PBE gives a sheet of MoS2 (+1% uniaxial strain along a shortest lattice vector) a mean NN distance of 2.409 angstrom, a geometric thickness (center to center of the outermost atoms) of 3.118 angstrom, a smallest first-neighbour distance of sulfur of 2.409 angstrom, a maximum distance from S to its first-shell neighbors of 2.418 angstrom and a resulting in-plane strain in the transverse direction of -0.247 %.
PBEsol predicts that LiRhAl$_{2}$ (Fm$\bar{3}$m) (+2% biaxial strain parallel to (001), zero out-of-plane strain) has a mean NN distance of 2.625 angstrom, a smallest first-neighbour distance of rhodium of 2.625 angstrom and a maximum distance from Rh to its first-shell neighbors of 2.625 angstrom.
PBEsol gives YLu$_{2}$F$_{9}$ (P$\bar{3}$m1) (uniaxial ε_[11$\bar{2}$0] = +3%, ε$_{⊥}$ = 0) (remark: doubtful) a mean NN distance of 2.205 angstrom, a smallest first-neighbour distance of lutetium of 2.132 angstrom and a maximum distance from Lu to its first-shell neighbors of 2.326 angstrom.
r2SCAN gives BeAl$_{2}$P$_{2}$S (P$\bar{6}$m2) (same cell size and shape as BeSc$_{2}$P$_{2}$S) a mean NN distance of 2.347 angstrom and an average distance from the Al site to its 6 nearest neighbors of 2.670 angstrom.